Computed values

- otherwise H-terminated 4H-SiC(000-1) with bilayer steps, reaction NH2* → NH2(g) (desorption of a radical) at a surface Si atom at a step's edge, Si-H at a neighbouring site, 2.62 nm² periodic surface cell: RPBE//r2SCAN+rVV10 (remark: not checked against measurements) energy change on desorption 3.86 eV
- hydrogen-covered GaP (001) surface with 2×2 periodicity, apart from the reaction site, reaction CH3* → CH3(g) (desorption of a radical) at a surface P atom, one H on each dimer, a neighbouring P bears H, 1.18 nm² cell: RPBE//r2SCAN+rVV10 (remark: not checked against measurements) energy change on desorption 2.83 eV
- otherwise H-covered InN(0001), reaction CH3* → CH3(g) (desorption of a radical) at a surface In atom, H on three top atoms in four, a neighbouring In bears H, 1.30 nm² cell: r2SCAN+rVV10 (remark: not checked against measurements) energy change on desorption 2.20 eV
- otherwise H-covered InP(001)-2×2, reaction CH3* → CH3(g) (desorption of a radical) at a surface P atom, one H on each dimer, a neighbouring P bears H, 1.39 nm² cell: HSE06-D3(BJ)//r2SCAN+rVV10 (remark: not checked against measurements) energy change on desorption 3.21 eV
- H-covered AlN(0001)-2×2 with N adatoms, reaction H* → H(g) (desorption of a radical) at a surface N adatom, 1.00 nm² cell: rev-vdW-DF2//r2SCAN+rVV10 (remark: not checked against measurements) energy change on desorption 5.19 eV
- H-covered diamond(111), reaction H* → H(g) (desorption of a radical) at a surface C atom, 0.88 nm² cell: HSE06-D3(BJ)//r2SCAN+rVV10 (remark: not checked against measurements) energy change on desorption 4.46 eV
- H-passivated GaN(0001), except at the reaction site, reaction Cl* → Cl(g) (desorption of a radical) at a surface Ga atom, θ_H = 0.75 ML, neighbouring Ga site occupied by H, cell area 1.05 nm²: rev-vdW-DF2//r2SCAN+rVV10 (remark: not checked against measurements) energy change on desorption 4.53 eV
- otherwise clean GaAs(111)B-2×2, reaction C2H5* → C2H5(g) (desorption of a radical) at a surface As adatom, with a bare neighbouring As atom, 1.66 nm² surface cell: HSE06-D3(BJ)//r2SCAN+rVV10 (remark: not checked against measurements) energy change on desorption 0.79 eV
- otherwise adsorbate-free AlAs(110) surface, reaction H* → H(g) (desorption of a radical) at a surface Al atom, with a bare neighbouring As atom, 1.36 nm² surface cell: RPBE//r2SCAN+rVV10 (remark: not checked against measurements) energy change on desorption 1.49 eV